Simulation summary

Within r2SCAN with HSE06's shift, glassy SiBaCaOx (Si:Ba:Ca = 65:23:12) (remark: a learned potential made the glass) is found to have a computed Tauc band gap of 6.23 eV and a refractive index at 633 nm of 1.621.
glassy aluminum zirconium oxide (Zr/(Al+Zr) = 0.18) was studied in r2SCAN with HSE06's shift (remark: a learned potential made the glass), where its computed Tauc band gap equals 5.51 eV and its refractive index at 633 nm equals 1.799.
Within r2SCAN with HSE06's shift, amorphous Al63Zr30Mg7 oxide (remark: a learned potential made the glass) is found to have a computed Tauc band gap of 5.49 eV and a refractive index at 633 nm of 1.861.
Within r2SCAN with HSE06's shift, amorphous Si53Al47 oxynitride with 44% N (remark: a learned potential made the glass) is found to have a computed Tauc band gap of 5.26 eV and a refractive index at 633 nm of 1.785.
Within r2SCAN with HSE06's shift, glassy aluminum yttrium oxide (Al0.76Y0.24O1.5) (remark: a learned potential made the glass) is found to have a computed Tauc band gap of 5.83 eV and a refractive index at 633 nm of 1.761.
Within r2SCAN with HSE06's shift, amorphous Si62B21Zr17 oxide (remark: a learned potential made the glass) is found to have a computed Tauc band gap of 5.96 eV and a refractive index at 633 nm of 1.581.
glassy zirconium titanium silicon oxide (Zr0.78Ti0.15Si0.07O2) was studied in r2SCAN with HSE06's shift (remark: a learned potential made the glass), where its computed Tauc band gap equals 4.51 eV and its refractive index at 633 nm equals 2.176.
glassy SiBZnOx (Si:B:Zn = 56:32:12) was studied in r2SCAN with HSE06's shift (remark: a learned potential made the glass), where its computed Tauc band gap equals 5.93 eV and its refractive index at 633 nm equals 1.505.
Within r2SCAN with HSE06's shift, glassy Si-Ca-O-N (cation ratio Si:Ca = 58:42, N/(N+O) = 0.18) (remark: a learned potential made the glass) is found to have a computed Tauc band gap of 5.57 eV and a refractive index at 633 nm of 1.700.
glassy BSiCaOx (B:Si:Ca = 56:23:21) was studied in r2SCAN with HSE06's shift (remark: a learned potential made the glass), where its computed Tauc band gap equals 6.96 eV and its refractive index at 633 nm equals 1.550.
glassy AlSiHfSrOx (Al:Si:Hf:Sr = 65:13:12:10) was studied in r2SCAN with HSE06's shift (remark: a learned potential made the glass), where its computed Tauc band gap equals 5.99 eV and its refractive index at 633 nm equals 1.693.
Within r2SCAN with HSE06's shift, glassy Ge–Sb–Se–S (30 at.% Ge, 21 at.% Sb, 26 at.% Se and 23 at.% S) (remark: a learned potential made the glass; this method failed a lab check: Tauc gap, between like materials) is found to have a computed Tauc band gap of 0.907 eV.
glassy zirconium silicon hafnium oxide (Zr0.69Si0.26Hf0.05O2) was studied in r2SCAN with HSE06's shift (remark: a learned potential made the glass), where its computed Tauc band gap equals 5.25 eV and its refractive index at 633 nm equals 1.989.
Within r2SCAN with HSE06's shift, glassy Ge–Sb–Te–Se (22 at.% Ge, 9 at.% Sb, 45 at.% Te and 24 at.% Se) (remark: a learned potential made the glass; this method failed a lab check: Tauc gap, between like materials) is found to have a computed Tauc band gap of 0.788 eV.
Within r2SCAN with HSE06's shift, glassy lanthanum aluminum oxide (La0.58Al0.42O1.5) (remark: a learned potential made the glass) is found to have a computed Tauc band gap of 5.38 eV and a refractive index at 633 nm of 1.914.
amorphous Ge13Se69Te18 was studied in r2SCAN with HSE06's shift (remark: a learned potential made the glass; this method failed a lab check: Tauc gap, between like materials), where its computed Tauc band gap equals 1.19 eV.
Within r2SCAN with HSE06's shift, amorphous Si82Zn18 oxide (remark: a learned potential made the glass) is found to have a computed Tauc band gap of 5.47 eV and a refractive index at 633 nm of 1.512.
glassy TaGeNbTiOx (Ta:Ge:Nb:Ti = 62:24:7:7) was studied in r2SCAN with HSE06's shift (remark: a learned potential made the glass), where its computed Tauc band gap equals 4.54 eV and its refractive index at 633 nm equals 2.052.
Within r2SCAN with HSE06's shift, amorphous Al38Hf35Zr27 oxide (remark: a learned potential made the glass) is found to have a computed Tauc band gap of 5.34 eV and a refractive index at 633 nm of 1.989.
Within r2SCAN with HSE06's shift, glassy Zr-Hf-O-N (cation ratio Zr:Hf = 61:39, N/(N+O) = 0.5) (remark: a learned potential made the glass) is found to have a computed Tauc band gap of 2.96 eV and a refractive index at 633 nm of 2.574.
Within r2SCAN with HSE06's shift, glassy AlGeZrOx (Al:Ge:Zr = 62:27:11) (remark: a learned potential made the glass) is found to have a computed Tauc band gap of 5.18 eV and a refractive index at 633 nm of 1.776.
glassy Hf-La-O-N (cation ratio Hf:La = 84:16, N/(N+O) = 0.19) was studied in r2SCAN with HSE06's shift (remark: a learned potential made the glass), where its computed Tauc band gap equals 3.92 eV and its refractive index at 633 nm equals 2.213.
glassy LaNbTiOx (La:Nb:Ti = 39:33:28) was studied in r2SCAN with HSE06's shift (remark: a learned potential made the glass), where its computed Tauc band gap equals 4.40 eV and its refractive index at 633 nm equals 2.167.
amorphous Si77Y23 oxynitride with 66% N was studied in r2SCAN with HSE06's shift (remark: a learned potential made the glass), where its computed Tauc band gap equals 4.33 eV and its refractive index at 633 nm equals 1.979.
glassy Hf-Al-Si-O-N (cation ratio Hf:Al:Si = 49:44:7, N/(N+O) = 0.28) was studied in r2SCAN with HSE06's shift (remark: a learned potential made the glass), where its computed Tauc band gap equals 4.13 eV and its refractive index at 633 nm equals 2.082.
Within r2SCAN with HSE06's shift, glassy Ga–Ge–Te–Se (9 at.% Ga, 11 at.% Ge, 56 at.% Te and 24 at.% Se) (remark: a learned potential made the glass; this method failed a lab check: Tauc gap, between like materials) is found to have a computed Tauc band gap of 0.809 eV.
Within r2SCAN with HSE06's shift, glassy InSnGaWOx (In:Sn:Ga:W = 41:23:19:17) (remark: a learned potential made the glass) is found to have a computed Tauc band gap of 3.31 eV and a refractive index at 633 nm of 2.047.
glassy HfAlNbOx (Hf:Al:Nb = 72:23:5) was studied in r2SCAN with HSE06's shift (remark: a learned potential made the glass), where its computed Tauc band gap equals 4.74 eV and its refractive index at 633 nm equals 2.031.
Within r2SCAN with HSE06's shift, glassy TiSiNbTaOx (Ti:Si:Nb:Ta = 50:22:15:13) (remark: a learned potential made the glass) is found to have a computed Tauc band gap of 4.31 eV and a refractive index at 633 nm of 2.052.
glassy Hf-Si-Al-O-N (cation ratio Hf:Si:Al = 40:31:29, N/(N+O) = 0.21) was studied in r2SCAN with HSE06's shift (remark: a learned potential made the glass), where its computed Tauc band gap equals 4.40 eV and its refractive index at 633 nm equals 1.931.
amorphous Ge23Si6Se71 was studied in r2SCAN with HSE06's shift (remark: a learned potential made the glass; this method failed a lab check: Tauc gap, between like materials), where its computed Tauc band gap equals 1.47 eV.
Within r2SCAN with HSE06's shift, amorphous Hf86Zr14 oxide (remark: a learned potential made the glass) is found to have a computed Tauc band gap of 5.32 eV and a refractive index at 633 nm of 2.116.